Simulation summary

WAs2O7 (C2) by r2SCAN+U (remark: the crystal is unstable) -> decomposition energy per O2 released 1.08 eV per molecule
PtK3O4 (C2/m) by r2SCAN meta-GGA (remark: the crystal is unstable) -> decomposition energy per O2 released -0.66 eV per molecule
NdPa4O10 (R-3m) by r2SCAN meta-GGA -> decomposition energy per O2 released 11.53 eV per molecule, relative mass loss Δm/m0 for the first O2 release step 7.8 %
Pb3Ru4O13 (Pmma) by r2SCAN meta-GGA -> decomposition energy per O2 released 1.17 eV per molecule, relative mass loss Δm/m0 for the first O2 release step 1.6 %
W4Bi11YTe4O42 (P1) by r2SCAN+U (remark: the crystal is unstable) -> decomposition energy per O2 released 0.88 eV per molecule
Bi4CrWO12 (C2) by r2SCAN+U (remark: the crystal is unstable) -> decomposition energy per O2 released -3.84 eV per molecule
K6Ir2O9 (Pmmn) by r2SCAN meta-GGA (remark: the crystal is unstable) -> decomposition energy per O2 released 1.16 eV per molecule
Cs9K3Mn2W4O24 (P-1) by r2SCAN+U -> decomposition energy per O2 released 0.85 eV per molecule, relative mass loss Δm/m0 for the first O2 release step 0.9 %